Simulation summary

Calculations on CrRbP2Se2S5 [C2] with r2SCAN+rVV10 shifted to the HSE06 gap yield a refractive index along the c axis at 589 nm of 2.39, a refractive index along the b axis at 589 nm of 2.51 and a refractive index at 589 nm normal to the bc plane of 2.62.
With r2SCAN+rVV10, we obtain for Sr2PI [R-3m] an average volume per atom of 34.1 A^3/atom.
With r2SCAN meta-GGA, we obtain for GaCuYCa [F-43m] a shear modulus G of 29.0 GPa, a Young's modulus E of 74.6 GPa, a Poisson coefficient of 0.29, a density of 4.88 g/cm³, a K of 58.6 GPa and an elastic anisotropy index Aᵁ of 1.6.
With r2SCAN meta-GGA, we obtain for Sn2PdHf6 [P-62m] a per-atom electron population of the occupied Sn(5p) states of 3.0 and a tin 5p band centre (filled states only, Fermi level at zero) of -3.08 eV.